Computed values

When a neutral Pt-on-Mg antisite (site 1 of 2) in Mg3Pt12Ge (P4/mmm) (32-atom cell) is calculated with r²SCAN, the density of states within about 0.4 eV of the Fermi energy is 0.730 states/eV per atom.
When the neutral strontium vacancy (V_{Sr}) (site 2 of 2) in Sr3Ta2TiO9 (P-3m1, trigonal) (30-atom simulation cell, with respect to the elemental phases) is calculated with HSE (remark: doubtful: it includes the strain energy of another functional's geometry), the formation energy is 1.65 eV.
When the (100) surface of K2PtSb2 (Cmcm) (6.9 Å film) is calculated with HISS (remark: doubtful: the cells may differ in a second way, such as a distortion that only some of them made, so their differences needn't come from the stated change), the theoretical band gap is 1.71 eV.
When the (001) surface of ScZr4N4 (I4/m, tetragonal) (film 9.1 angstroms in thickness) is calculated with r²SCAN, the density of states within about 0.2 eV of the Fermi energy is 0.456 states/eV per atom.
When the neutral calcium vacancy (V_{Ca}) in CaNb2O6 (C2/m, monoclinic) (36-atom simulation cell, with respect to the elemental phases) is calculated with HSE (remark: doubtful: it includes the strain energy of another functional's geometry), the formation energy is 12.74 eV.
We ran SOGGA on a substitutional selenium impurity at the oxygen site (Se_{O}) in Ti6O (P-31c, trigonal) (on 1 of 6 sublattice sites) and found that its density of states within about 0.4 eV of the Fermi energy is 0.886 states/eV per atom.
When a 2D form of Sn2InSbSe5 (Cmc21, orthorhombic) (1-layer slab) is calculated with HSE12s, the theoretical minimum direct energy gap is 1.660 eV.
When the (10-10) surface of CsVI3 (P63/mmc, hexagonal) (film 13.8 angstroms in thickness) is calculated with PBEsol+U (remark: not the ground state), the maximum spin magnetic moment on a single atom is 2.718 μB.
When TiRhAs (F-43m, cubic) is calculated with N12-SX, the theoretical minimum direct energy gap is 2.476 eV.
When a neutral hydrogen interstitial defect (H_{i}) in InAl5N5P (Cm, monoclinic) (36-atom simulation cell, with respect to the elemental phases) is calculated with HSE (remark: doubtful: it includes the strain energy of another functional's geometry), the formation energy is 2.40 eV.
When the (11-20) surface of HfPo (P63/mmc, hexagonal) (film 3.7 angstroms in thickness) is calculated with HSE, the workfunction is 3.58 eV.
When Ti4RuAg (P4/mmm) is calculated with HSEsol, the theoretical band gap is 0.00 eV.
When a neutral Al vacancy (site 3 of 3) in InGaAl3N5 (Cm) (30-atom cell) is calculated with GGA-PBEsol, the total spin moment ms of the cell is 3 μB and the maximum spin magnetic moment on a single atom is 0.498 μB.
When Mg4Zr4Cu3AgIn4 (P-43m, cubic) is calculated with GGA-PBEsol (remark: doubtful), the density of states within about 0.4 eV of the Fermi energy is 0.538 states/eV per atom.
When a 2D form of Nb2WS6 (C2/m, monoclinic) (2L) is calculated with DFT-LDA (remark: doubtful), the density of states within about 0.2 eV of the Fermi energy is 0.347 states/eV per atom.
When a substitutional silver impurity at the copper site (Ag_{Cu}) in Ca4Cu (Cc, monoclinic) (on 1 of 6 sublattice sites) is calculated with SCAN+rVV10 (remark: doubtful: it includes the strain energy of another functional's geometry), the substitutional energy is -0.65 eV.
We ran GGA-PBEsol on the (100) surface of CaRh2GaGe (I4mm, tetragonal) (film 8.3 angstroms in thickness) and found that its surface energy per unit area is 1.63 J/m².
When the (010) surface of Hf3Ti2In (Cmmm, orthorhombic) (film 6.6 angstroms in thickness) is calculated with r2SCAN+SOC, the density of states within about 0.2 eV of the Fermi energy is 1.921 states/eV per atom.
When a substitutional iron impurity at the platinum site (Fe_{Pt}) (site 1 of 3) in Pt3Si (C2/m, monoclinic) (with 16.7% iron) is calculated with GGA-PBEsol, the density of states within about 0.4 eV of the Fermi energy is 0.576 states/eV per atom, the degree of spin polarisation around EF is -39.08 %, the total spin moment ms of the cell is 2.137 μB and the maximum spin magnetic moment on a single atom is 2.082 μB.
When Ti2MoAl8Ni (P3m1, trigonal) is calculated with r²SCAN, the cell volume per atom is 14.9 Å³/atom.
We ran GGA-PBEsol on a substitutional gallium impurity at the aluminum site (Ga_{Al}) in LuAuAl (P31m, trigonal) (on 1 of 9 sublattice sites) and found that its density of states within about 0.4 eV of the Fermi energy is 0.480 states/eV per atom.
When the (001) surface of V3Zn2N (P4132, cubic) (film 9.7 angstroms in thickness) is calculated with r2SCAN+rVV10, the surface energy per unit area is 3.19 J/m².
We ran r²SCAN on the (110) surface of elpasolite Rb2NaNiF6 (film 11.8 angstroms in thickness) and found that its conduction band minimum below the vacuum level is 6.16 eV.
We ran HISS on the (101) surface of PtTe (P42/mmc, tetragonal) (film 3.4 angstroms in thickness) (remark: doubtful) and found that its density of states within about 0.2 eV of the Fermi energy is 0.224 states/eV per atom.
We ran r2SCAN+D3(BJ) on MoRh4Pt4 (I4/mmm, tetragonal) (remark: doubtful: it includes the strain energy of another functional's geometry) and found that its E_f is -0.20 eV atom⁻¹.
When Mn2Fe3Ge3 (R-3m) is calculated with GGA-PBEsol (remark: doubtful), the E_f is -0.15 eV atom⁻¹.
We ran HSE on In5Al2PAs6 (I-4m2, tetragonal) and found that its theoretical largest energy gap near the Fermi level is 1.075 eV and its theoretical HOMO-LUMO gap is 1.075 eV.
When Ga substituting for Al in Heusler NbCo2Al (Fm-3m) (1 in 8) is calculated with GGA-PBEsol, the density of states within about 0.4 eV of the Fermi energy is 0.511 states/eV per atom, the total spin moment ms of the cell is 15.96 μB and the maximum spin magnetic moment on a single atom is 1.019 μB.
When a neutral hafnium-on-silicon antisite (Hf_{Si}) (next to 3 Hf, 1 Nb, 9 Si and 1 Ti) in Hf2TiNbSi8 (C222, orthorhombic) (36-atom simulation cell, with respect to the elemental phases) is calculated with PET-OMat-S (machine-learned potential), the formation energy is 0.93 eV.
When ordered Sn0.375Ge0.625 (P-43m, cubic) is calculated with r²SCAN, the density of states within about 0.4 eV of the Fermi energy is 0.058 states/eV per atom.
We ran GGA-PBEsol on a substitutional zinc impurity at the aluminum site (Zn_{Al}) (next to 4 Al, 2 Nb and 6 Ti) in Ti2NbAl3 (Cmmm, orthorhombic) (on 1 of 18 sublattice sites) and found that its density of states within about 0.4 eV of the Fermi energy is 0.705 states/eV per atom.
We ran GGA-PBEsol on a substitutional tellurium impurity at the zinc site (Te_{Zn}) (site 1 of 2) in alpha-Zn3V2O8 (on 1 of 6 sublattice sites) and found that its substitutional energy is 4.23 eV.